Simulation summary

an extra Sb atom in hydrogenated amorphous silicon carbide (SiC:H) with 42% H, charge 0, mean over cells' lowest sites | HSE06 on r2SCAN geometries (remark: not checked against measurements; the glass is a bond-switching model) | E$_{sol}$ vs. isolated Sb atom -0.53 eV
In-Ga-Zn oxide (amorphous, 2:1:2 metal atomic ratio), O atom (bonded to 3 In and 1 Zn; 2.99 Å from the defect) at interstitial H (charge -1; as H on metal; nearest metals In at 1.8 Å, Zn at 1.9 Å, Ga at 2.7 Å, Zn at 2.8 Å and In at 3.6 Å) | r²SCAN (remark: not checked against measurements; a learned potential made the glass; usually not the lowest form at this charge; includes a lasting rearrangement of the glass; without the cell's charged background, about 0.2 eV higher per unit of positive charge; with the core hole its sign may differ) | O 1s binding energy shift in the initial-state approximation, relative to the O mean in the pristine film -0.58 eV | initial-state contribution to the O 1s binding energy shift, referenced to the same atom with no defect present -0.04 eV
lone Sb adatom on pristine Si(100) (asymmetric dimers, p(2×2) periodicity) | transition-state theory on r2SCAN+rVV10 (remark: this method missed its lab check on barriers; the adatom is metastable, as it's lower once it enters or rearranges the surface; may depend on the cell and k-mesh) | single-path hopping rate in the most favourable direction at 25 °C 43000 s⁻¹ | single-path hopping rate in the most favourable direction at 100 °C 1.5e+06 s⁻¹ | single-path hopping rate in the most favourable direction at 250 °C 8.1e+07 s⁻¹ | single-path hopping rate in the most favourable direction at 400 °C 7.5e+08 s⁻¹
Si-site S complexed with H in the vicinity of the Si(001)–Si$_3$N$_4$ interface, 3.3 Å into the Si from interface 1 | HISS (remark: one site in one model; one charge is only metastable; the same calculation in HSE06 missed its lab check) | thermodynamic charge-state transition energy (+3/+1) from the top of the silicon valence band -0.12 eV | thermodynamic charge-state transition energy (+2/+1) from the top of the silicon valence band -0.57 eV
Ag substituted for one Ti atom 0.2 Å below the TiN(100) surface, Ag relaxes off the site | r2SCAN+rVV10 on rescaled rev-vdW-DF2 geometries (remark: the same calculation in rev-vdW-DF2 missed its lab check on pure metals) | Ag_Ti defect formation energy with chemical potentials from solid Ag and solid Ti 4.65 eV | energy of segregation from the corresponding site 4.2 Å deep to this site (negative if favorable) -2.15 eV
zincite (OZn), substitutional Mn on the Zn site (MnZn), neutral, 5 unpaired electrons | r²SCAN | distance of the manganese atom from its nominal lattice position 0.01 Å
anatase O$_2$Ti (I4$_1$/amd, No. 141), N-N pair (NO–NO), charge +1, spin 1/2, about Cs symmetry, nucleus: Ti with 4 O at 1.88 to 1.93 Å and 2 N at 1.93 to 2.09 Å, 2.09 Å from the atom with the most spin | PBEsol on HSE06 geometries (remark: not checked against measurements; this charge is never the stable one) | quadrupole coupling constant eQV_zz/h for titanium-47 36.8 MHz
wurtzite GaN, Al-vacancy pair (AlGa–VGa), charge -1, C1 symmetry, local vibrational mode: the 4th highest of 5, in a phonon gap | r²SCAN | fractional contribution of the defect's aluminum atom to the kinetic energy of the mode 0.43 | fraction of the mode's kinetic energy on a nearby N atom (larger contribution of 2 such atoms) 0.07 | kinetic energy fraction of the mode localized on a Ga atom near the defect 0.07 | squared amplitude of the normalised mass-weighted eigenvector on one N atom at a distance of 1.90 Å from the defect Al 0.06 | squared amplitude of the normalised mass-weighted eigenvector on one N atom at a distance of 1.91 Å from the defect Al 0.04 | squared amplitude of the normalized mass-weighted eigenvector on a nearby N atom (smaller value of 2 such atoms) 0.02
W (Pm$\bar{3}$n, No. 223), interstitial Pd (Pd$_{\mathrm{i}}$) diffusion | optB86b-vdW on r2SCAN geometries (remark: not checked against measurements; activation energies built on it missed their lab check) | migration barrier in all three dimensions 0.42 eV
interstitial fluorine just below the silicon-terminated (011) surface of IrSi, axes b < a < c, the most weakly bound atom of an adsorbed layer of 5.1 F atoms/nm² (4 per cell), with the others left on the surface, most stable site up to 2.15 Å deep | rev-vdW-DF2 (remark: a host atom moved far off its site) | height of F relative to the top atomic plane of the clean surface -1.92 Å | shortest F–Si distance 1.83 Å | shortest F–Ir distance 2.27 Å | distance from F to its nearest F neighbor in the adlayer 4.49 Å | Bader charge on F -0.81 e
OH-terminated bixbyite In$_2$O$_3$(111) with a bridging OH density of 3.4 nm⁻², surface O atom (bonded to H and In, and to Hf of the adsorbate; 0.5 Å above the adsorbate-free surface's top heavy atom) beside reacted Hf(NMe2)4 (turned into C8H25HfN4 (with H from the slab, on In and O)), coverage 0.56 per nm² | r2SCAN on r2SCAN+rVV10 geometries (remark: other products may be lower) | atoms-in-molecules (AIM) charge on O in the ground state -1.34 e | Q$_{Bader}$ of O (final state, incl. core-hole charge) -0.83 e
InAlP$_2$:Sn (P-4m2, 12.5% of Al sites, [Sn] = 1.4×10²¹ cm⁻³), ordered alloy, periodic array of neutral dopants, at the undoped r2SCAN lattice, no spin-orbit coupling | r²SCAN (remark: not checked against measurements) | calculated bandgap of the undoped material 1.919 eV